Simulation summary

* clean Ru(0001) surface, surface Ru atom (bonded to 9 Ru, and to N of the adsorbate; 0.1 Å above the adsorbate-free surface's top heavy atom; one of 3 alike) beside the adsorbed product of the step Ti(NMe2)3* → Ti(NMe2)2* + NMe2* (earlier: Ti(NMe2)4 dissociates at its bond to NMe2), adsorbate coverage of 0.99 per nm²: PBEsol ΔSCF on r²SCAN+rVV10 geometries (remark: its lab check passed, but had no case like this; the product may have lower forms) core-level Ru 3d5/2 binding energy (from the Fermi level, calibrated to one measured line) 279.85 eV, core-level Ru 3d5/2 binding-energy shift (relative to the substrate's own line) -0.14 eV